LAK on r2SCAN geometries gives an O atom (bonded to 1 In, 1 Ga and 1 Zn; 3.15 Å from the defect) at interstitial H (charge -1; as H on metal; nearest metals Ga at 1.6 Å, Zn at 1.8 Å, Ga at 3.0 Å, Zn at 3.2 Å and Ga at 3.3 Å) in amorphous InGaZnO4 of low density (5.24 g/cm³) (remark: such values missed their lab check; a learned potential made the glass; usually not the lowest form at this charge) a quadrupole coupling C_Q of ¹⁷O of -4.24 MHz.